[DFT (r2SCAN)] EuIrIn4 (Cmcm): D_calc = 9.37 g/cc, decomposition energy ΔEd (compound minus competing phases) = 12 meV per atom, energy of cohesion = 3.64 eV atom⁻¹, density of states at the Fermi level = 0.51 per eV per atom
[DFT (r2SCAN)] La₂CuCoO₆ (lanthanum copper cobalt oxide) (R-3, No. 148): D_calc = 7.24 g/cc, decomposition energy ΔEd (compound minus competing phases) = -10 meV per atom, energy of cohesion = 5.77 eV atom⁻¹